Si(110), with one H on each top Si atom, then modified (added HCl: 4.8 per nm²), recoil ejection of SiHCl2 from the surface, kick along the outward normal to the group SiHCl2 as a whole, which has 1 Si-Si bond to the surface and whose Si lies 1.91 Å below the highest atom, 1.25 nm² cell at 0 K by r2SCAN molecular dynamics (remark: not checked against measurements; may be off, as the trajectory didn't conserve energy well) -> outward kinetic energy left to the SiHCl2 once it has escaped (estimated after a recoil of 4.862 eV) 0.19 eV